First-principles data

Al4P2AsSb (R3m), (11-20) surface, 10.1 Å film | LDA | computed smallest direct gap 0.835 eV
PdPb2Sn2 (#13) | PET-MAD-S 1.6 (machine-learned potential) | bulk modulus 48 GPa
BaSrHf2O6 (#121) | MACE-MPA-0 (machine-learned potential) | lowest optical phonon at the zone centre (negative if imaginary) -40.52 cm⁻¹
CsRbB2C14 (Imm2) | revPBE+D3(BJ) | energy of mixing from CsBC7 and RbBC7 in the Amm2 structure 1.284 meV/atom
PtNiGe2 (P21/m), (010) surface, 7.3 Å film | LDA | computed band gap 0.00 eV
Ta2VS6, two-dimensional crystal | r²SCAN | largest spin moment on one atom 1.399 μB
TaIrSi2 (#31), (010)-oriented surface, 11.2 Å film | PET-MAD-S 1.6 (machine-learned potential) | surface energy 1.86 J/m²
HfPtSe3Te (#156), titanium dopant on a hafnium site (Ti_Hf), 1 in 4 | PBE+D3(BJ) | density of states within about 0.4 eV of the Fermi level 0.299 states/eV per atom
InGa2AlO6 (#146), cadmium dopant on an indium site (Cd_In), 1 in 4 | PBEsol | lattice constant a 5.094 Å | lattice constant c 13.49 Å | mean distance from the doped site to its 6 nearest neighbours 2.249 Å | change in volume per atom 0.321 %
Si5C3 (#215) | WC | highest zone-centre vibration of the computed cell 661.6 cm⁻¹ | energy of mixing from Si and C in the Fd-3m structure 157.6 meV/atom
B1 aluminum nitride, (001)-oriented surface, 10.1 Å film | r²SCAN | ionization potential 4.92 eV [experiment: AlN (P63mc): ionisation energy = 9.5 eV (air-exposed epitaxial film, unchanged after sputter and anneal, synchrotron ARUPS)]
TiPt3, (111) surface slab, about 9 Å thick | LDA | computed band gap 0.00 eV